LaSe2 [Immm], +0.75% biaxial strain in the (010) plane by HSE06 -> calculated smallest direct gap 2.045 eV, strain energy 0.850 meV atom⁻¹, mean in-plane stress (negative in compression) 0.607 GPa
Ga2BNAs2 [Cm] by r2SCAN+D3(BJ)-ATM -> mean density of states in a window of roughly ±0.4 eV centred on E_F 0.076 states/eV per atom
Al2Cu2Pd2TiTa [P-4m2] by PBEsol -> mean density of states in a window of roughly ±0.2 eV centred on E_F 0.294 states/eV per atom
GaCuLaCa [F-43m] by r2SCAN -> mean density of states in a window of roughly ±0.2 eV centred on E_F 0.638 states/eV per atom, Fermi-surface average of v_F 4.562 10⁵ m/s, directionally averaged bare plasma frequency 4.395 eV, directionally averaged resistivity–mean free path product 13.77 10⁻¹⁶ Ω m²
Cu2PtFe [P4mm] by EAM (force field) -> B_0 131 GPa
Cu2LuLaO2Se2 [P4mm], -1.6% uniaxial strain along [100] by PBEsol -> strain energy 1.907 meV atom⁻¹, longitudinal stress in uniaxial tension (+) or compression (−) -2.325 GPa
LuAlCO [P63mc] by vdW-DF2 -> electron effective mass m* 0.49 m_0
KNaS2O5 [P21/m] by rMGGAC -> electron effective mass m* 2.01 m_0
W3Nb2Zr [P4/mmm], on the lattice of MoNb2W3 by HSE06 -> mean density of states in a window of roughly ±0.2 eV centred on E_F 0.810 states/eV per atom
InCrCu2O4 [C2/m] by PBEsol+DMFT (remark: not the ground state) -> calculated energy gap 1.1 eV
Zn6S3Se2Te [P3m1], +1.5% biaxial strain in the (0001) plane, other dimensions held by HSE06 -> calculated smallest direct gap 1.255 eV, strain energy 4.618 meV atom⁻¹, mean in-plane stress (negative in compression) 2.123 GPa
RhNiMg4 [Cmmm], -3% biaxial strain in the (010) plane, other dimensions held by PBEsol -> lowest q = 0 optical phonon frequency ν_opt (minus sign if imaginary) 139.8 cm^-1
cubic perovskite SrFeO3 [Pm-3m] by vdW-DF -> mean density of states in a window of roughly ±0.2 eV centred on E_F 0.232 states/eV per atom, near-E_F spin polarization -23.96 %, largest local magnetic moment (spin contribution) 2.953 μ_B [measured: ordered moment = 2.7 μB (cubic perovskite, for Fe, spiral order, near-stoichiometric oxygen)]
Cu2BaSi [P6_3/mmc] by PBEsol -> B_0 65 GPa
MnHg5Se2Te4 [P3m1] by PBEsol (remark: not the ground state) -> mean density of states in a window of roughly ±0.4 eV centred on E_F 0.110 states/eV per atom, near-E_F spin polarization -11.32 %, largest local magnetic moment (spin contribution) 4.293 μ_B
NbTaHf2Ge2 [Immm] by HSE06 -> volume 18 Å³ per atom